Simulation summary

trigonal CuF6Nb (P-31c)
functional: r2SCAN
valence-band hole effective mass within the ab plane: 12 m_e
m_h* (∥ c): 5.8 m_e

tetragonal Br4Fr5H (I4/mmm)
functional: r2SCAN+rVV10
valence-band hole effective mass within the ab plane: 1.2 m_e

monoclinic Ag6Si2O7 (silver disilicate) (C2/m)
functional: r2SCAN
hole effective mass along the b axis: 1.6 m_e
m_h* at 16° from [101]: 1.9 m_e
m_h* at 5° from [10−1]: 3.8 m_e

triclinic MnO8RbSe2 (P-1)
functional: r2SCAN
m_h* at 2° from [1−10]: 2.0 m_e
m_h* at 5° from [110]: 49 m_e

monoclinic CrK4N2O10 (P21/c)
functional: r2SCAN
hole effective mass along the b axis: 7.1 m_e
m_h* (∥ c): 8.9 m_e

monoclinic LaNbO6Ra2 (C2/m)
functional: r2SCAN
effective mass of holes at 7° to the bc-plane normal: 2.6 m_e
hole effective mass at 7° from the c axis: 3.4 m_e
hole effective mass along the b axis: 4.1 m_e

Mg30ZnCrO32 (P4/mmm)
functional: r2SCAN+U
valence-band hole effective mass within the ab plane: 27 m_e

monoclinic CaO6Se2 (P21/c)
functional: r2SCAN
effective mass of holes at 16° to the bc-plane normal: 2.2 m_e
hole effective mass along the b axis: 3.8 m_e
hole effective mass at 16° from the c axis: 7.8 m_e

tetragonal HfO4Sr2 (I41/acd)
functional: r2SCAN
valence-band hole effective mass within the ab plane: 7.4 m_e
m_h* (∥ c): 2.5 m_e

orthorhombic BaNH (barium imide) (Cmcm)
functional: r2SCAN
hole effective mass along the a axis: 0.47 m_e
hole effective mass along the b axis: 1.9 m_e
m_h* (∥ c): 2.7 m_e

rhombohedral FeNiSb2Ti2 (R3m)
functional: r2SCAN
valence-band hole effective mass within the ab plane: 1.4 m_e
m_h* (∥ c): 1.4 m_e

K2Ni(C4O2S2)2·2H2O (P21/c)
functional: r2SCAN+rVV10
m_h* at 8° from [101]: 2.2 m_e
m_h* at 26° from [10−1]: 10 m_e
hole effective mass along the b axis: 11 m_e

tetragonal LiS4SbTl2 (I-4)
functional: r2SCAN+rVV10
valence-band hole effective mass within the ab plane: 0.73 m_e
m_h* (∥ c): 0.85 m_e

hexagonal CuS2V (P63/mmc)
functional: r2SCAN
valence-band hole effective mass within the ab plane: 1.7 m_e
m_h* (∥ c): 4.9 m_e

zircon-type samarium orthoarsenate
functional: r2SCAN
valence-band hole effective mass within the ab plane: 2.5 m_e
m_h* (∥ c): 5.7 m_e

orthorhombic BCrO4Sn (Pnma)
functional: r2SCAN+U
hole effective mass along the a axis: 1.2 m_e
m_h* (∥ c): 1.3 m_e
hole effective mass along the b axis: 2.2 m_e

trigonal At2Ca2Te (P-3m1)
functional: r2SCAN+rVV10
valence-band hole effective mass within the ab plane: 0.94 m_e
m_h* (∥ c): 1.0 m_e

Al2O3 (P21/c)
functional: r2SCAN
hole effective mass along the b axis: 2.7 m_e
hole eff. mass (2° from a): 2.9 m_e
effective mass of holes at 2° to the ab-plane normal: 5.8 m_e

Ca2TeI2 (P-3m1)
functional: r2SCAN+rVV10
valence-band hole effective mass within the ab plane: 0.72 m_e
m_h* (∥ c): 12 m_e

monoclinic NaSe4Sr2Y (P2/m)
functional: r2SCAN+rVV10
hole effective mass along the b axis: 0.63 m_e
hole eff. mass (3° from a): 1.1 m_e
effective mass of holes at 3° to the ab-plane normal: 1.8 m_e

triclinic Fe(NO3)3·5H2O (P-1)
functional: r2SCAN+U+rVV10
hole mass m_h at 4° off the b-axis: 7.6 m_e

monoclinic C2HgO6Rb2 (C2/m)
functional: r2SCAN
hole effective mass along the b axis: 0.58 m_e
effective mass of holes at 11° to the bc-plane normal: 32 m_e

C3H8ClNO4 (P21/c)
functional: r2SCAN+rVV10
hole effective mass at 3° from the c axis: 5.3 m_e
hole effective mass along the b axis: 8.4 m_e

orthorhombic AsAuTe (Pca21)
functional: r2SCAN+rVV10
hole effective mass along the b axis: 0.27 m_e
hole effective mass along the a axis: 0.36 m_e
m_h* (∥ c): 0.58 m_e

monoclinic AgCl6Sr2 (P21/c)
functional: r2SCAN+rVV10
effective mass of holes at 5° to the ab-plane normal: 2.5 m_e
hole effective mass along the b axis: 12 m_e
hole eff. mass (5° from a): 17 m_e

orthorhombic AsCl2Cs5Se4 (Amm2)
functional: r2SCAN+rVV10
hole effective mass along the b axis: 2.0 m_e
m_h* (∥ c): 3.4 m_e
hole effective mass along the a axis: 45 m_e

tetragonal Br2Cl4Cs2Nb (I4/mmm)
functional: r2SCAN+rVV10
valence-band hole effective mass within the ab plane: 2.4 m_e
m_h* (∥ c): 1.9 m_e

C16H18ClNO2 (P21)
functional: r2SCAN+rVV10
hole effective mass along the b axis: 26 m_e

orthorhombic BeO3Si (Ibam)
functional: r2SCAN
m_h* (∥ c): 1.4 m_e
hole effective mass along the a axis: 3.0 m_e
hole effective mass along the b axis: 3.5 m_e

ZrOSe (P4/nmm)
functional: r2SCAN
valence-band hole effective mass within the ab plane: 0.44 m_e
m_h* (∥ c): 1.0 m_e

orthorhombic La2OS2 (Ibam)
functional: r2SCAN
m_h* (∥ c): 0.68 m_e
hole effective mass along the a axis: 0.89 m_e
hole effective mass along the b axis: 3.5 m_e

Li2GaVO4 (P-1)
functional: r2SCAN+U
m_h* at 2° from [011]: 4.8 m_e
m_h* at 16° from [11−1]: 40 m_e